Simulation summary

Tl₂Ag₂SeS (P4mm), SL with (m, n) = (1, 1) by GGA-PBEsol (remark: doubtful: the gap is so narrow that the bands may be inverted) -> hole mass (harmonic mean over directions) 0.610 m_e
NaRhSe₂ (R-3m) by BEEF-vdW -> hole mass (harmonic mean over directions) 1.706 m_e
BeMgCdSSe2 (Pmn21), 2 + 2 superlattice by HSE -> hole mass (harmonic mean over directions) 0.476 m_e
Ca₂CdZnS₄ (Pmm2) by SOGGA -> hole mass (harmonic mean over directions) 1.462 m_e